{"compound": "ZrSb", "system": "thin film exposing the (001) face, about 8 Å thick, with Ga for the outermost Sb", "method": "DFT (r2SCAN)", "workfunction [eV]": 3.55}
{"compound": "Ti3Pt3Ge2Si", "space_group": "I-4m2", "system": "(100) facet, 6.3 Å film", "method": "DFT-PBE", "workfunction [eV]": 4.30}
{"compound": "Ti3MoN2", "space_group": "Imm2", "system": "(010) facet, 6.2 Å film", "method": "DFT (r2SCAN)", "workfunction [eV]": 3.51}
{"compound": "Zn2Al3", "space_group": "C2/m", "system": "(001) surface, 6.0 Å film", "method": "DFT-PBEsol", "workfunction [eV]": 4.26}
{"compound": "Hf3Zr2TiN6", "space_group": "C2/m", "system": "(100) facet, 9.5 Å film", "method": "DFT (r2SCAN)", "workfunction [eV]": 3.11}
{"compound": "Pb5SnSe6", "space_group": "C2/m", "system": "(010) facet, 6.4 Å film", "method": "MS2", "remark": "doubtful: the k-mesh, or the interpolation on it, may be too coarse", "workfunction [eV]": 3.94}
{"compound": "NbSb2", "space_group": "C2/m", "system": "(010) facet, 7.2 Å film", "method": "WC", "workfunction [eV]": 4.30}
{"compound": "NbMo2", "space_group": "P-3m1", "system": "(10-10) facet, 3.9 Å film", "method": "WC", "workfunction [eV]": 4.31}
{"compound": "bcc In", "system": "(111) facet, 10.7 Å film", "method": "DFT-PBEsol", "workfunction [eV]": 3.85, "experimental value": "In (tetragonal, I4/mmm): work function = 4.12 eV"}
{"compound": "CoPtGeSi", "space_group": "Pmc2_1", "system": "(010) facet, 18.1 Å film", "method": "DFT-PBEsol", "workfunction [eV]": 4.71}
{"compound": "NbSTe", "space_group": "R3m", "system": "sheet, 3 layers", "method": "rSCAN", "remark": "doubtful", "workfunction [eV]": 5.06}
{"compound": "Te", "space_group": "Pm-3m", "system": "(001) facet, 19.2 Å film", "method": "DFT (r2SCAN)", "workfunction [eV]": 4.79, "experimental value": "Te (P3121): work function = 4.7 eV (polycrystal, preferred literature value)"}